Within PBEsol on HSE06 geometries, a nitrogen–gallium divacancy in GaN (gallium nitride) (charge +2, spin 1, about Cs symmetry, nucleus: Ga with 4 N at 1.93 to 1.94 Å, 1.93 Å from the atom with the most spin, mean of 2 alike) (remark: the isotropic part lacks core polarization) is found to have an isotropic ⁶⁹Ga hyperfine coupling a of -39.9 MHz and an axial ⁶⁹Ga hyperfine coupling b (A∥ = a + 2b) of 2.07 MHz.
Gallium-site manganese in monoclinic gallium oxide (charge 0, spin 2, on the Ga site with 6 O at a mean 2.00 Å, about C1 symmetry, nucleus: Ga with 6 O at 1.94 to 2.07 Å, 3.06 Å from the atom with the most spin, mean of 2 alike) was studied in r2SCAN on HSE06 geometries (remark: the isotropic part lacks core polarization; in a test radical the isotropic part was over 25% off the all-electron value), where its isotropic ⁶⁹Ga hyperfine coupling a equals 11.7 MHz and its axial ⁶⁹Ga hyperfine coupling b (A∥ = a + 2b) equals 0.79 MHz.
A complex of an interstitial fluorine atom and gallium-site silicon in InGaZnO4 (IGZO) (space group P2/m) (Ga and Zn ordered in rows, charge +1, spin 1/2, about C1 symmetry, nucleus: Ga with 5 O at 1.87 to 2.13 Å, 3.58 Å from the atom with the most spin) was studied in PBEsol on HSE06 geometries (remark: a lower, rearranged state exists; the isotropic part lacks core polarization), where its isotropic ⁶⁹Ga hyperfine coupling a equals -22.5 MHz and its axial ⁶⁹Ga hyperfine coupling b (A∥ = a + 2b) equals 3.41 MHz.
Within DFT-HSE06, a gallium-on-arsenic antisite in GaAs (gallium arsenide) (charge -1, spin 1/2, about C3v symmetry, nucleus: Ga with 1 Ga at 2.39 Å and 3 As at 2.46 to 2.50 Å, 2.39 Å from the atom with the most spin, mean of 3 alike) (remark: rough, as it's sensitive to the k-mesh; the isotropic part lacks core polarization) is found to have an isotropic ⁶⁹Ga hyperfine coupling a of 23.1 MHz and an axial ⁶⁹Ga hyperfine coupling b (A∥ = a + 2b) of 6.60 MHz.
Within r2SCAN on HSE06 geometries, Ga on Si's site next to Zn on Si's site in diamond cubic Si (space group Fd-3m) (charge 0, spin 1/2, about Cs symmetry, nucleus: Ga with 3 Si at 2.36 to 2.38 Å, part of the defect, 4.12 Å from the atom with the most spin) (remark: probably depends on the cell's size; the isotropic part lacks core polarization; in a test radical the isotropic part was over 25% off the all-electron value) is found to have an isotropic ⁶⁹Ga hyperfine coupling a of -11.0 MHz and an axial ⁶⁹Ga hyperfine coupling b (A∥ = a + 2b) of 6.61 MHz.